Q: What does rigid-ion Morse (force field) give for zinc silicate (I-42m, No. 121)?
A: The Hill-averaged shear modulus G_H is 28.71 GPa, the E_VRH is 79.36 GPa, the C11 is 130.7 GPa, the C12 is 96.73 GPa, the C13 is 107.0 GPa and the C33 is 130.8 GPa.

Q: What does Stillinger-Weber (force field) give for Hg3ZnSe2Te2 (R3m, No. 160)?
A: The Hill-averaged shear modulus G_H is 17.27 GPa, the E_VRH is 46.32 GPa, the C11 is 73.90 GPa, the C12 is 37.29 GPa, the C13 is 34.60 GPa and the C33 is 75.59 GPa.

Q: What does EAM (force field) give for Zr4Ta4CuAu3 (I4mm) (remark: doubtful: it relaxed to a cell whose proportions differ from the given one's by over 8%)?
A: The Hill-averaged shear modulus G_H is 40.80 GPa, the E_VRH is 111.7 GPa, the C11 is 212.7 GPa, the C12 is 89.76 GPa, the C13 is 126.0 GPa and the C33 is 168.6 GPa.

Task: estimate the MACE-MPA-0 (machine-learned potential) result for NiMoF6 (R-3, No. 148).
Answer: Hill-averaged shear modulus G_H 24.79 GPa, E_VRH 56.12 GPa, C11 52.03 GPa, C12 -5.96 GPa, C13 20.20 GPa and C33 78.00 GPa